DFT results

TlScTe2 (space group R3m) by DFT-r2SCAN (remark: without LO-TO splitting) => highest zone-center phonon 236 cm⁻¹
rhombohedral Cd4ZnS3Se2 (space group R3m, rhombohedral) by DFT-r2SCAN (remark: without LO-TO splitting) => highest zone-center phonon 318 cm⁻¹